{"formula": "rhombohedral MoS2(0001)/SrNiF6(11-20) stack", "xc": "r2SCAN+rVV10 with HSE06 band edges", "valence band offset ΔEv (positive if lower in SrNiF6) [eV]": 3.09, "conduction band offset ΔEc (positive if lower in SrNiF6) [eV]": 0.668}